{"compound": "monoclinic HfO2", "space_group": "P21/c", "system": "Ca on Hf's site next to a vacancy of O, charge 0, on the O site with 3 Hf at 2.04 to 2.14 Å", "method": "r2SCAN", "remark": "such values missed their lab check", "O 1s XPS binding energy shift from the pristine host (initial-state approximation, one atom 2.2 Å away from the defect center) [eV]": -0.21, "O 1s XPS binding energy shift from the pristine host (initial-state approximation, one atom 2.3 Å away from the defect center) [eV]": -0.67, "oxygen 1s initial-state core-level shift (CLS) in binding energy with respect to the pristine crystal, for the one atom with the lower value among 2 inequivalent types 2.5 Å from the center of the defect [eV]": -0.46, "initial-state ΔEB(O 1s) w.r.t. perfect crystal (one atom at r = 2.5 Å from defect center, higher-valued of 2 site types at this r) [eV]": -0.36, "O 1s XPS binding energy shift from the pristine host (initial-state approximation, one atom 2.8 Å away from the defect center) [eV]": 0.35, "initial-state O 1s core-level binding energy shift relative to pristine bulk for an atom 3.1 Å from the defect center (3rd highest value among 3 inequivalent site types at that distance) [eV]": 0.07}
{"compound": "monoclinic ZrO₂", "system": "complex formed by a Hf dopant on a Zr site and the O vacancy (HfZr–VO), charge 0, on the O site with 4 Zr at 2.15 to 2.27 Å", "method": "r2SCAN", "remark": "such values missed their lab check", "ΔEB(O 1s) relative to the perfect crystal (initial state, mean of 2 atoms 2.1 Å from the defect centre) [eV]": 0.06, "ΔEB(O 1s) relative to the perfect crystal (initial state, mean of 2 atoms 2.3 Å from the defect centre) [eV]": 0.01, "O 1s XPS binding energy shift from the pristine host (initial-state approximation, one atom 2.9 Å away from the defect center) [eV]": 0.07, "O 1s XPS binding energy shift from the pristine host (initial-state approximation, one atom 3.0 Å away from the defect center) [eV]": 0.01, "ΔEB(O 1s) relative to the perfect crystal (initial state, mean of 2 atoms 3.2 Å from the defect centre) [eV]": 0.01, "ΔEB(O 1s) relative to the perfect crystal (initial state, mean of 2 atoms 3.4 Å from the defect centre) [eV]": 0.15}
{"compound": "α-Al₂O₃", "system": "complex formed by a C dopant on an O site and a Zr dopant on an Al site (CO–ZrAl), charge -1", "method": "r2SCAN", "remark": "such values missed their lab check", "oxygen 1s initial-state chemical shift in binding energy, referenced to the perfect lattice and averaged over the 2 atoms in the lower-valued of 2 distinct sets lying 2.3 Å from the centre of the defect [eV]": -0.79, "initial-state ΔEB(O 1s) w.r.t. perfect crystal (one atom at r = 2.3 Å from defect center, higher-valued of 2 site types at this r) [eV]": -0.53, "O 1s XPS binding energy shift from the pristine host (initial-state approximation, one atom 2.4 Å away from the defect center) [eV]": -0.37, "O 1s XPS binding energy shift from the pristine host (initial-state approximation, one atom 2.8 Å away from the defect center) [eV]": -0.52, "oxygen 1s initial-state core-level shift (CLS) in binding energy with respect to the pristine crystal, for the one atom with the lower value among 2 inequivalent types 3.1 Å from the center of the defect [eV]": -0.73, "initial-state ΔEB(O 1s) w.r.t. perfect crystal (one atom at r = 3.1 Å from defect center, higher-valued of 2 site types at this r) [eV]": -0.41}
{"compound": "beta-Ga₂O₃", "system": "Ir dopant on a Ga site (IrGa), charge 0, on the Ga site with 6 O at 1.94 to 2.07 Å", "method": "r2SCAN", "remark": "such values missed their lab check", "oxygen 1s initial-state core-level shift (CLS) in binding energy with respect to the pristine crystal, for the one atom with the lower value among 2 inequivalent types 2.0 Å from the center of the defect [eV]": 0.01, "initial-state ΔEB(O 1s) w.r.t. perfect crystal (one atom at r = 2.0 Å from defect center, higher-valued of 2 site types at this r) [eV]": 0.38, "oxygen 1s initial-state chemical shift in binding energy, referenced to the perfect lattice and averaged over the 2 atoms in the lower-valued of 2 distinct sets lying 2.1 Å from the centre of the defect [eV]": 0.19, "initial-state ΔEB(O 1s) w.r.t. perfect crystal (avg. of 2 atoms at r = 2.1 Å from defect center, higher-valued of 2 site types at this r) [eV]": 0.39, "O 1s XPS binding energy shift from the pristine host (initial-state approximation, one atom 3.4 Å away from the defect center) [eV]": 0.10}